Relaxed structures from a DFT study of these cases:
- H2 adsorbed on a disordered RuO2 layer on Ru(0001), with 3.8 OH per nm² (a model of ruthenium's native oxide), carrying the product of O-H* + MoF6 → O-MoF5* + HF
- the reaction MoF5* + H2 → MoHF4* + HF on a disordered RuO2 layer on Ru(0001), with 3.8 OH per nm² (a model of ruthenium's native oxide), carrying the product of O-H* + MoF6 → O-MoF5* + HF

They can include metastable forms and reference structures, such as a clean host or a free molecule. Learned potentials proposed many of the starting structures, and made any amorphous part.

A slab (F5H5MoO35Ru91, net moment 2.7 μB), relaxed in r2SCAN+rVV10 with the first 25 atoms held:
137
Lattice="13.485 0 0 -6.7425 11.6784 0 0 0 25" pbc="T T F"
Ru 1.348 0.779 6
Ru 4.045 0.779 6
Ru 6.742 0.779 6
Ru 9.439 0.779 6
Ru 12.136 0.779 6
Ru 0 3.114 6
Ru 2.697 3.114 6
Ru 5.394 3.114 6
Ru 8.091 3.114 6
Ru 10.788 3.114 6
Ru -1.349 5.45 6
Ru 1.348 5.45 6
Ru 4.045 5.45 6
Ru 6.742 5.45 6
Ru 9.439 5.45 6
Ru -2.697 7.786 6
Ru 0 7.786 6
Ru 2.697 7.786 6
Ru 5.394 7.786 6
Ru 8.091 7.786 6
Ru -4.046 10.121 6
Ru -1.349 10.121 6
Ru 1.348 10.121 6
Ru 4.045 10.121 6
Ru 6.742 10.121 6
Ru 5.386 1.56 8.03
Ru 1.339 3.898 8.027
Ru 4.035 3.901 8.041
Ru 9.432 3.881 8.014
Ru -2.68 6.225 8.024
Ru -0.018 6.242 8.033
Ru 2.73 6.234 8.048
Ru -4.045 8.541 8.047
Ru -1.35 8.566 8.048
Ru 1.353 8.571 8.037
Ru 6.745 8.559 8.019
Ru -5.373 10.918 8.034
Ru -2.703 10.889 8.035
Ru 0.007 1.539 8.069
Ru 8.099 1.548 8.064
Ru 10.781 1.546 8.07
Ru 2.666 1.566 8.074
Ru -1.359 3.897 8.06
Ru 6.746 3.882 8.062
Ru 5.412 6.207 8.075
Ru 8.072 6.241 8.059
Ru 4.073 8.588 8.06
Ru 0.003 10.89 8.063
Ru 2.709 10.887 8.098
Ru 5.393 10.915 8.061
Ru 9.438 5.42 10.036
Ru 1.349 5.526 10.028
Ru 6.829 10.257 10.05
Ru 6.684 0.75 10.109
Ru 4.035 0.869 10.102
Ru 5.387 3.088 10.106
Ru 8.093 3.058 10.112
Ru 10.74 3.095 10.057
Ru -0.03 3.189 10.077
Ru 2.604 3.169 10.141
Ru -2.692 7.731 10.096
Ru 5.434 7.696 10.142
Ru -0.01 7.795 10.111
Ru 2.772 7.79 10.088
Ru -3.987 10.061 10.105
Ru -1.306 10.13 10.147
Ru 1.306 0.835 10.239
Ru 9.434 0.849 10.197
Ru 12.166 0.812 10.175
Ru -1.3 5.44 10.177
Ru 6.773 5.356 10.151
Ru 4.102 5.456 10.16
Ru 8.162 7.786 10.151
Ru 1.245 10.018 10.173
Ru 4.256 10.059 10.261
O 2.612 10.775 11.38
O -0.589 4.274 11.775
O -2.757 9.876 11.816
O 8.89 2.175 11.945
O 9.503 5.103 11.949
O 6.572 0.556 12.026
O 3.989 1.317 11.977
O 1.225 6.076 12.002
O 2.982 7.968 12.037
O 2.242 3.486 12.111
O 5.717 7.379 12.05
O 5.084 9.995 12.146
O 11.903 1.141 12.195
O 8.409 7.639 12.162
Ru 6.8 8.941 12.246
O 1.302 1.053 12.266
Ru 4.11 3.28 12.339
O 6.88 4.773 12.284
Ru -3.918 11.515 12.339
O 4.168 5.302 12.392
Ru 6.536 11.394 12.357
Ru 6.865 2.444 12.45
Ru -3.03 8.028 12.631
Ru -2.15 5.494 12.716
Ru -0.25 7.506 12.652
Ru 1.719 9.404 12.728
Ru -0.826 10.425 12.759
O -5.399 10.288 12.884
Ru 0.864 4.555 13.163
Ru 2.691 6.476 13.244
O 10.996 3.684 13.343
Ru 8.247 5.821 13.277
Ru 5.795 5.975 13.504
O -1.444 8.683 13.548
O 5.337 2.714 13.552
Ru 12.074 2.094 13.836
Ru 9.325 2.751 13.784
O -0.538 5.85 13.77
O -3.395 6.52 13.817
O 1.296 7.83 13.81
O 0.7 10.563 13.811
O -2.448 11.242 13.848
H 7.742 0.73 14.128
O 0.102 3.045 14.057
H 4.547 0.448 14.158
O 7.66 1.704 14.213
F 3.332 9.637 14.192
O 12.927 0.327 14.349
O 8.434 4.233 14.336
O 7.216 6.898 14.425
O 4.297 7.122 14.391
F 5.997 9.155 14.431
O 2.324 4.909 14.562
H 5.789 3.9 14.792
O 10.552 1.894 14.899
H 5.629 11.447 14.923
O 5.613 4.834 14.999
H 1.989 5.216 15.416
Mo 4.452 8.643 15.465
F 4.67 10.399 16.166
F 2.938 8.319 16.458
F 5.487 7.866 16.748

A slab (F5H5MoO35Ru91, net moment 2.7 μB), relaxed in r2SCAN+rVV10 with the first 25 atoms held:
137
Lattice="13.485 0 0 -6.7425 11.6784 0 0 0 30" pbc="T T F"
Ru 1.348 0.779 6
Ru 4.045 0.779 6
Ru 6.742 0.779 6
Ru 9.439 0.779 6
Ru 12.136 0.779 6
Ru 0 3.114 6
Ru 2.697 3.114 6
Ru 5.394 3.114 6
Ru 8.091 3.114 6
Ru 10.788 3.114 6
Ru -1.349 5.45 6
Ru 1.348 5.45 6
Ru 4.045 5.45 6
Ru 6.742 5.45 6
Ru 9.439 5.45 6
Ru -2.697 7.786 6
Ru 0 7.786 6
Ru 2.697 7.786 6
Ru 5.394 7.786 6
Ru 8.091 7.786 6
Ru -4.046 10.121 6
Ru -1.349 10.121 6
Ru 1.348 10.121 6
Ru 4.045 10.121 6
Ru 6.742 10.121 6
Ru 5.386 1.56 8.03
Ru 1.339 3.898 8.027
Ru 4.035 3.901 8.041
Ru 9.432 3.881 8.014
Ru -2.68 6.225 8.024
Ru -0.018 6.242 8.033
Ru 2.73 6.234 8.048
Ru -4.045 8.541 8.047
Ru -1.35 8.566 8.048
Ru 1.353 8.571 8.037
Ru 6.745 8.559 8.019
Ru -5.373 10.918 8.034
Ru -2.703 10.889 8.035
Ru 0.007 1.539 8.069
Ru 8.099 1.548 8.064
Ru 10.781 1.546 8.07
Ru 2.666 1.566 8.074
Ru -1.359 3.897 8.06
Ru 6.746 3.882 8.062
Ru 5.412 6.207 8.075
Ru 8.072 6.241 8.059
Ru 4.073 8.588 8.06
Ru 0.003 10.89 8.063
Ru 2.709 10.887 8.098
Ru 5.393 10.915 8.061
Ru 9.438 5.42 10.036
Ru 1.349 5.526 10.028
Ru 6.829 10.257 10.05
Ru 6.684 0.75 10.109
Ru 4.035 0.869 10.102
Ru 5.387 3.088 10.106
Ru 8.093 3.058 10.112
Ru 10.74 3.095 10.057
Ru -0.03 3.189 10.077
Ru 2.604 3.169 10.141
Ru -2.692 7.731 10.096
Ru 5.434 7.696 10.142
Ru -0.01 7.795 10.111
Ru 2.772 7.79 10.088
Ru -3.987 10.061 10.105
Ru -1.306 10.13 10.147
Ru 1.306 0.835 10.239
Ru 9.434 0.849 10.197
Ru 12.166 0.812 10.175
Ru -1.3 5.44 10.177
Ru 6.773 5.356 10.151
Ru 4.102 5.456 10.16
Ru 8.162 7.786 10.151
Ru 1.245 10.018 10.173
Ru 4.256 10.059 10.261
O 2.612 10.775 11.38
O -0.589 4.274 11.775
O -2.757 9.876 11.816
O 8.89 2.175 11.945
O 9.503 5.103 11.949
O 6.572 0.556 12.026
O 3.989 1.317 11.977
O 1.225 6.076 12.002
O 2.982 7.968 12.037
O 2.242 3.486 12.111
O 5.717 7.379 12.05
O 5.084 9.995 12.146
O 11.903 1.141 12.195
O 8.409 7.639 12.162
Ru 6.8 8.941 12.246
O 1.302 1.053 12.266
Ru 4.11 3.28 12.339
O 6.88 4.773 12.284
Ru -3.918 11.515 12.339
O 4.168 5.302 12.392
Ru 6.536 11.394 12.357
Ru 6.865 2.444 12.45
Ru -3.03 8.028 12.631
Ru -2.15 5.494 12.716
Ru -0.25 7.506 12.652
Ru 1.719 9.404 12.728
Ru -0.826 10.425 12.759
O -5.399 10.288 12.884
Ru 0.864 4.555 13.163
Ru 2.691 6.476 13.244
O 10.996 3.684 13.343
Ru 8.247 5.821 13.277
Ru 5.795 5.975 13.504
O -1.444 8.683 13.548
O 5.337 2.714 13.552
Ru 12.074 2.094 13.836
Ru 9.325 2.751 13.784
O -0.538 5.85 13.77
O -3.395 6.52 13.817
O 1.296 7.83 13.81
O 0.7 10.563 13.811
O -2.448 11.242 13.848
H 7.742 0.73 14.128
O 0.102 3.045 14.057
H 4.547 0.448 14.158
O 7.66 1.704 14.213
F 3.332 9.637 14.192
O 12.927 0.327 14.349
O 8.434 4.233 14.336
O 7.216 6.898 14.425
O 4.297 7.122 14.391
F 5.997 9.155 14.431
O 2.324 4.909 14.562
H 5.788 3.9 14.792
O 10.552 1.894 14.899
H 5.629 11.447 14.923
O 5.613 4.834 14.999
H 1.989 5.216 15.416
Mo 4.452 8.643 15.465
F 4.67 10.399 16.166
F 2.938 8.319 16.458
F 5.487 7.866 16.748

A slab (F5H7MoO35Ru91, net moment 3.4 μB), relaxed in r2SCAN+rVV10 with the first 25 atoms held:
139
Lattice="13.485 0 0 -6.7425 11.6784 0 0 0 30" pbc="T T F"
Ru 1.348 0.779 6
Ru 4.045 0.779 6
Ru 6.742 0.779 6
Ru 9.439 0.779 6
Ru 12.136 0.779 6
Ru 0 3.114 6
Ru 2.697 3.114 6
Ru 5.394 3.114 6
Ru 8.091 3.114 6
Ru 10.788 3.114 6
Ru -1.349 5.45 6
Ru 1.348 5.45 6
Ru 4.045 5.45 6
Ru 6.742 5.45 6
Ru 9.439 5.45 6
Ru -2.697 7.786 6
Ru 0 7.786 6
Ru 2.697 7.786 6
Ru 5.394 7.786 6
Ru 8.091 7.786 6
Ru -4.046 10.121 6
Ru -1.349 10.121 6
Ru 1.348 10.121 6
Ru 4.045 10.121 6
Ru 6.742 10.121 6
Ru 5.385 1.56 8.03
Ru 1.339 3.898 8.026
Ru 4.035 3.901 8.041
Ru 9.432 3.88 8.013
Ru -2.68 6.225 8.025
Ru -0.018 6.242 8.032
Ru 2.73 6.235 8.049
Ru -4.045 8.541 8.047
Ru -1.349 8.566 8.049
Ru 1.353 8.571 8.037
Ru 6.746 8.559 8.018
Ru -5.373 10.918 8.034
Ru -2.703 10.89 8.036
Ru 0.007 1.538 8.069
Ru 8.098 1.548 8.064
Ru 10.781 1.546 8.071
Ru 2.666 1.566 8.074
Ru -1.36 3.897 8.059
Ru 6.745 3.882 8.062
Ru 5.412 6.208 8.074
Ru 8.073 6.241 8.058
Ru 4.073 8.589 8.061
Ru 0.002 10.89 8.063
Ru 2.709 10.888 8.098
Ru 5.393 10.916 8.061
Ru 9.438 5.419 10.034
Ru 1.35 5.527 10.027
Ru 6.828 10.257 10.05
Ru 6.683 0.75 10.109
Ru 4.034 0.87 10.103
Ru 5.388 3.088 10.106
Ru 8.09 3.057 10.114
Ru 10.741 3.095 10.058
Ru -0.03 3.19 10.075
Ru 2.602 3.169 10.141
Ru 6.774 5.358 10.148
Ru -2.691 7.732 10.097
Ru 5.435 7.697 10.141
Ru -0.01 7.795 10.111
Ru 2.773 7.791 10.09
Ru 8.163 7.787 10.15
Ru -3.987 10.062 10.105
Ru -1.307 10.13 10.147
Ru 1.305 0.834 10.242
Ru 9.433 0.85 10.198
Ru 12.165 0.813 10.176
Ru -1.3 5.439 10.176
Ru 4.102 5.457 10.161
Ru 1.244 10.018 10.173
Ru 4.256 10.06 10.263
O 2.609 10.774 11.382
O -0.583 4.27 11.773
O -2.753 9.878 11.816
O 8.887 2.166 11.949
O 9.503 5.102 11.947
O 6.572 0.559 12.028
O 3.989 1.316 11.979
O 1.225 6.076 12.001
O 5.709 7.39 12.05
O 2.981 7.968 12.04
O 2.241 3.485 12.11
O 5.084 9.998 12.146
O 11.9 1.137 12.196
O 8.414 7.644 12.158
Ru 6.802 8.942 12.244
O 1.303 1.053 12.269
Ru 4.111 3.282 12.34
O 6.879 4.787 12.276
Ru -3.917 11.515 12.339
O 4.168 5.301 12.395
Ru 6.538 11.394 12.357
Ru 6.86 2.449 12.454
Ru -0.25 7.503 12.649
Ru -3.028 8.03 12.632
Ru -2.151 5.491 12.712
Ru 1.715 9.403 12.727
Ru -0.826 10.429 12.762
O -5.398 10.287 12.885
Ru 0.864 4.554 13.164
Ru 2.689 6.473 13.244
O 10.997 3.675 13.321
Ru 8.25 5.826 13.269
O 5.339 2.736 13.538
Ru 5.796 5.972 13.495
O -1.441 8.683 13.548
Ru 12.076 2.095 13.831
Ru 9.325 2.752 13.776
O -0.539 5.847 13.768
O -3.394 6.518 13.815
O 1.293 7.827 13.81
O 0.699 10.561 13.815
O -2.453 11.238 13.852
H 7.734 0.743 14.137
O 0.103 3.048 14.061
H 4.537 0.44 14.176
O 7.653 1.717 14.222
F 3.33 9.627 14.196
O 12.926 0.325 14.35
O 8.418 4.238 14.333
O 7.202 6.919 14.404
O 4.303 7.099 14.403
F 5.973 9.16 14.441
O 2.321 4.909 14.564
O 10.55 1.904 14.893
H 5.623 11.442 14.914
H 6.362 4.128 14.996
O 5.637 4.775 14.954
H 1.984 5.217 15.417
Mo 4.438 8.626 15.47
F 4.653 10.37 16.199
F 2.913 8.295 16.444
F 5.472 7.847 16.753
H 4.303 10.135 22.064
H 4.623 9.475 22.173

A slab (F5H7MoO35Ru91, net moment 1.7 μB), relaxed in r2SCAN+rVV10 with the first 25 atoms held:
139
Lattice="13.485 0 0 -6.7425 11.6784 0 0 0 30" pbc="T T F"
Ru 1.348 0.779 6
Ru 4.045 0.779 6
Ru 6.742 0.779 6
Ru 9.439 0.779 6
Ru 12.136 0.779 6
Ru 0 3.114 6
Ru 2.697 3.114 6
Ru 5.394 3.114 6
Ru 8.091 3.114 6
Ru 10.788 3.114 6
Ru -1.349 5.45 6
Ru 1.348 5.45 6
Ru 4.045 5.45 6
Ru 6.742 5.45 6
Ru 9.439 5.45 6
Ru -2.697 7.786 6
Ru 0 7.786 6
Ru 2.697 7.786 6
Ru 5.394 7.786 6
Ru 8.091 7.786 6
Ru -4.046 10.121 6
Ru -1.349 10.121 6
Ru 1.348 10.121 6
Ru 4.045 10.121 6
Ru 6.742 10.121 6
Ru 5.385 1.561 8.03
Ru 1.34 3.898 8.025
Ru 4.035 3.901 8.042
Ru 9.431 3.881 8.013
Ru -2.681 6.227 8.028
Ru -0.019 6.243 8.031
Ru 2.731 6.236 8.048
Ru 1.354 8.571 8.035
Ru 6.747 8.559 8.02
Ru -5.371 10.918 8.033
Ru -2.704 10.89 8.036
Ru 0.007 1.537 8.067
Ru 8.098 1.549 8.064
Ru 10.78 1.546 8.069
Ru 2.666 1.566 8.074
Ru -1.36 3.896 8.057
Ru 6.745 3.882 8.061
Ru 5.412 6.208 8.075
Ru 8.073 6.242 8.059
Ru -4.043 8.54 8.052
Ru -1.351 8.565 8.053
Ru 4.073 8.589 8.061
Ru 0.002 10.891 8.063
Ru 2.708 10.889 8.097
Ru 5.392 10.916 8.06
Ru 9.435 5.418 10.036
Ru 1.35 5.526 10.024
Ru 6.827 10.259 10.048
Ru 6.683 0.751 10.109
Ru 4.034 0.87 10.102
Ru 5.385 3.089 10.106
Ru 8.091 3.059 10.114
Ru 10.74 3.095 10.056
Ru -0.029 3.19 10.071
Ru 2.603 3.17 10.14
Ru 6.773 5.359 10.147
Ru -2.684 7.727 10.115
Ru 5.434 7.697 10.142
Ru -0.004 7.795 10.11
Ru 2.773 7.792 10.09
Ru -3.981 10.058 10.11
Ru -1.307 10.134 10.145
Ru 1.303 0.837 10.24
Ru 12.164 0.815 10.174
Ru 9.432 0.851 10.198
Ru -1.298 5.434 10.171
Ru 4.102 5.457 10.16
Ru 8.162 7.786 10.154
Ru 1.244 10.02 10.171
Ru 4.253 10.062 10.26
O 2.605 10.776 11.38
O -0.583 4.257 11.766
O -2.77 9.899 11.829
O 8.885 2.168 11.949
O 9.488 5.099 11.948
O 6.568 0.559 12.027
O 3.987 1.318 11.977
O 1.227 6.069 11.996
O 2.978 7.968 12.04
O 2.241 3.484 12.11
O 5.696 7.394 12.053
O 5.07 10.006 12.144
O 11.89 1.148 12.192
O 8.387 7.644 12.165
Ru 6.784 8.947 12.244
O 1.287 1.063 12.264
Ru 4.111 3.283 12.342
O 6.871 4.794 12.278
Ru 6.523 11.401 12.35
Ru -3.928 11.526 12.339
O 4.165 5.301 12.398
Ru 6.858 2.449 12.456
Ru -0.248 7.499 12.632
Ru -2.165 5.494 12.698
Ru -3.07 8.063 12.667
Ru 1.71 9.403 12.724
Ru -0.831 10.436 12.763
O -5.417 10.302 12.872
Ru 0.858 4.55 13.16
Ru 2.686 6.473 13.243
O 10.997 3.691 13.334
Ru 8.24 5.825 13.273
O 5.338 2.735 13.54
Ru 5.786 5.972 13.497
O -1.438 8.674 13.532
O -0.547 5.848 13.75
Ru 12.07 2.101 13.832
Ru 9.323 2.756 13.776
O -3.393 6.507 13.814
O 1.285 7.824 13.801
O 0.695 10.561 13.813
O -2.453 11.252 13.86
H 7.737 0.741 14.132
O 0.101 3.047 14.061
H 4.54 0.455 14.176
O 7.654 1.715 14.22
F 3.321 9.629 14.196
O 12.915 0.329 14.346
O 8.407 4.236 14.337
O 7.197 6.913 14.416
O 4.294 7.102 14.404
F 5.981 9.16 14.433
O 2.313 4.911 14.563
H -4.343 8.764 14.816
H -3.749 9.224 14.818
O 10.544 1.904 14.892
H 5.608 11.447 14.908
H 6.365 4.14 15.006
O 5.627 4.771 14.954
H 1.974 5.218 15.415
Mo 4.438 8.632 15.466
F 4.653 10.379 16.187
F 2.925 8.314 16.462
F 5.489 7.852 16.738

A slab (F5H5MoO35Ru91, net moment 3.6 μB), relaxed in r2SCAN+rVV10 with the first 25 atoms held:
137
Lattice="13.485 0 0 -6.7425 11.6784 0 0 0 30" pbc="T T F"
Ru 1.348 0.779 6
Ru 4.045 0.779 6
Ru 6.742 0.779 6
Ru 9.439 0.779 6
Ru 12.136 0.779 6
Ru 0 3.114 6
Ru 2.697 3.114 6
Ru 5.394 3.114 6
Ru 8.091 3.114 6
Ru 10.788 3.114 6
Ru -1.349 5.45 6
Ru 1.348 5.45 6
Ru 4.045 5.45 6
Ru 6.742 5.45 6
Ru 9.439 5.45 6
Ru -2.697 7.786 6
Ru 0 7.786 6
Ru 2.697 7.786 6
Ru 5.394 7.786 6
Ru 8.091 7.786 6
Ru -4.046 10.121 6
Ru -1.349 10.121 6
Ru 1.348 10.121 6
Ru 4.045 10.121 6
Ru 6.742 10.121 6
Ru 5.385 1.56 8.03
Ru 1.339 3.898 8.027
Ru 4.035 3.901 8.041
Ru 9.432 3.88 8.013
Ru -2.68 6.225 8.024
Ru -0.018 6.242 8.033
Ru 2.73 6.235 8.049
Ru -4.045 8.542 8.046
Ru -1.349 8.566 8.047
Ru 1.354 8.571 8.037
Ru 6.745 8.559 8.018
Ru -5.373 10.918 8.034
Ru -2.703 10.89 8.036
Ru 0.008 1.539 8.07
Ru 8.098 1.548 8.064
Ru 10.781 1.545 8.071
Ru 2.666 1.565 8.074
Ru -1.359 3.897 8.059
Ru 6.745 3.882 8.062
Ru 5.412 6.208 8.075
Ru 8.073 6.242 8.058
Ru 4.073 8.589 8.061
Ru 0.002 10.891 8.063
Ru 2.709 10.888 8.098
Ru 5.393 10.916 8.061
Ru 9.439 5.419 10.034
Ru 1.349 5.526 10.028
Ru 6.683 0.751 10.109
Ru 4.035 0.869 10.104
Ru 5.387 3.087 10.106
Ru 8.09 3.057 10.114
Ru 10.74 3.095 10.058
Ru -0.031 3.19 10.077
Ru 2.603 3.169 10.14
Ru 6.774 5.359 10.148
Ru -2.692 7.733 10.092
Ru 5.436 7.697 10.142
Ru -0.01 7.795 10.11
Ru 2.774 7.791 10.091
Ru -3.987 10.062 10.104
Ru -1.307 10.129 10.148
Ru 6.828 10.257 10.051
Ru 1.305 0.834 10.242
Ru 9.433 0.85 10.199
Ru 12.165 0.813 10.176
Ru -1.301 5.442 10.176
Ru 4.102 5.457 10.161
Ru 8.165 7.786 10.15
Ru 1.245 10.019 10.173
Ru 4.257 10.059 10.263
O 2.61 10.774 11.381
O -0.589 4.276 11.776
O -2.753 9.869 11.818
O 8.889 2.172 11.949
O 9.514 5.102 11.946
O 6.574 0.559 12.028
O 3.991 1.315 11.979
O 1.224 6.076 12.002
O 5.715 7.389 12.05
O 2.984 7.964 12.041
O 2.243 3.484 12.108
O 5.088 9.996 12.147
O 11.901 1.139 12.196
O 8.424 7.643 12.158
Ru 6.807 8.941 12.244
O 1.306 1.051 12.268
Ru 4.114 3.279 12.341
O 6.883 4.789 12.277
Ru -3.915 11.511 12.339
O 4.171 5.299 12.397
Ru 6.538 11.395 12.358
Ru 6.86 2.45 12.455
Ru -3.014 8.021 12.631
Ru -2.143 5.495 12.712
Ru -0.254 7.501 12.655
Ru 1.716 9.396 12.727
Ru -0.824 10.424 12.761
O -5.397 10.289 12.885
Ru 0.865 4.553 13.165
Ru 2.69 6.469 13.245
O 11 3.679 13.337
Ru 8.258 5.825 13.269
O 5.341 2.736 13.54
Ru 5.8 5.968 13.493
O -1.435 8.685 13.56
Ru 12.076 2.093 13.835
Ru 9.326 2.753 13.78
O -0.535 5.844 13.777
O -3.391 6.516 13.819
O 1.294 7.825 13.812
O 0.705 10.565 13.809
O -2.448 11.238 13.849
H 7.737 0.742 14.132
O 0.108 3.04 14.056
H 4.543 0.44 14.17
O 7.655 1.716 14.221
F 3.332 9.625 14.192
O 8.422 4.239 14.339
O 12.923 0.322 14.35
O 7.205 6.913 14.405
O 4.303 7.096 14.4
F 5.984 9.158 14.443
O 2.323 4.904 14.564
O 10.547 1.897 14.894
O 5.642 4.766 14.949
H 5.62 11.439 14.915
H 6.391 4.15 15.012
H 1.984 5.21 15.417
Mo 4.443 8.624 15.465
F 4.644 10.366 16.198
F 2.924 8.296 16.448
F 5.493 7.849 16.738

A slab (F4H6MoO35Ru91, net moment 5.4 μB), relaxed in r2SCAN+rVV10 with the first 25 atoms held:
137
Lattice="13.485 0 0 -6.7425 11.6784 0 0 0 30" pbc="T T F"
Ru 1.348 0.779 6
Ru 4.045 0.779 6
Ru 6.742 0.779 6
Ru 9.439 0.779 6
Ru 12.136 0.779 6
Ru 0 3.114 6
Ru 2.697 3.114 6
Ru 5.394 3.114 6
Ru 8.091 3.114 6
Ru 10.788 3.114 6
Ru -1.349 5.45 6
Ru 1.348 5.45 6
Ru 4.045 5.45 6
Ru 6.742 5.45 6
Ru 9.439 5.45 6
Ru -2.697 7.786 6
Ru 0 7.786 6
Ru 2.697 7.786 6
Ru 5.394 7.786 6
Ru 8.091 7.786 6
Ru -4.046 10.121 6
Ru -1.349 10.121 6
Ru 1.348 10.121 6
Ru 4.045 10.121 6
Ru 6.742 10.121 6
Ru 5.383 1.561 8.031
Ru 1.336 3.897 8.027
Ru 4.034 3.902 8.041
Ru 9.431 3.879 8.016
Ru -2.679 6.223 8.025
Ru -0.021 6.246 8.036
Ru 2.729 6.238 8.049
Ru -4.044 8.543 8.042
Ru 1.352 8.571 8.04
Ru 6.744 8.559 8.016
Ru -5.375 10.916 8.034
Ru -2.702 10.89 8.036
Ru 0.004 1.541 8.069
Ru 8.098 1.55 8.065
Ru 10.784 1.545 8.072
Ru 2.668 1.567 8.073
Ru -1.358 3.898 8.06
Ru 6.744 3.879 8.062
Ru 5.41 6.208 8.073
Ru 8.074 6.237 8.055
Ru -1.346 8.565 8.052
Ru 4.072 8.589 8.066
Ru -0.003 10.894 8.058
Ru 2.717 10.891 8.09
Ru 5.395 10.913 8.068
Ru 9.438 5.417 10.039
Ru 1.344 5.525 10.028
Ru 6.679 0.753 10.108
Ru 4.032 0.866 10.105
Ru 5.377 3.088 10.108
Ru 8.091 3.055 10.117
Ru 10.743 3.095 10.059
Ru -0.032 3.186 10.079
Ru 2.603 3.169 10.14
Ru 6.772 5.358 10.142
Ru -2.693 7.732 10.091
Ru 5.428 7.693 10.144
Ru -0.012 7.806 10.132
Ru 2.771 7.794 10.099
Ru 8.163 7.777 10.13
Ru 1.252 10.045 10.141
Ru -3.989 10.059 10.103
Ru -1.301 10.129 10.15
Ru 6.831 10.248 10.061
Ru 1.309 0.828 10.206
Ru 9.434 0.849 10.195
Ru 12.166 0.807 10.184
Ru -1.303 5.443 10.177
Ru 4.1 5.455 10.157
Ru 4.262 10.046 10.279
O 2.625 10.777 11.36
O -0.608 4.26 11.778
O -2.772 9.857 11.815
O 6.571 0.542 12.026
O 3.983 1.3 11.983
O 8.873 2.164 11.952
O 9.497 5.089 11.955
O 1.185 6.061 11.998
O 5.697 7.375 12.043
O 2.232 3.464 12.107
O 8.438 7.632 12.13
O 2.964 7.962 12.065
O 1.288 0.999 12.245
O 11.884 1.096 12.207
Ru 6.815 8.918 12.244
O 5.079 9.942 12.213
Ru 4.104 3.262 12.35
O 6.877 4.787 12.278
O 4.154 5.284 12.399
Ru 6.514 11.349 12.384
Ru -3.921 11.499 12.356
Ru 6.847 2.434 12.457
Ru -3.029 8.016 12.638
Ru -2.155 5.474 12.724
Ru -0.319 7.49 12.674
Ru 1.707 9.397 12.681
Ru -0.832 10.4 12.757
O -5.409 10.25 12.909
Ru 0.844 4.532 13.169
Ru 2.637 6.448 13.237
O 10.988 3.655 13.334
Ru 8.252 5.845 13.264
O 5.332 2.725 13.549
Ru 5.796 5.945 13.467
O -1.464 8.681 13.59
H 2.852 9.893 13.674
Ru 12.053 2.062 13.835
Ru 9.305 2.754 13.784
O -0.544 5.817 13.791
O -3.404 6.51 13.826
O 1.277 7.853 13.816
O 0.687 10.566 13.804
O -2.47 11.222 13.857
O 0.098 3.002 14.045
H 7.72 0.734 14.138
H 4.527 0.427 14.167
O 7.638 1.709 14.226
O 8.427 4.258 14.34
O 7.135 7.011 14.331
O 12.906 0.275 14.366
O 4.267 7.028 14.405
O 2.307 4.882 14.556
H 5.582 11.323 14.825
O 10.528 1.885 14.898
H 6.435 4.161 15.018
O 5.685 4.777 14.957
F 5.193 9.454 15.245
H 2.019 5.202 15.425
Mo 4.146 7.988 15.903
F 2.806 9.204 16.196
F 3.054 6.719 16.776
F 5.373 7.836 17.244
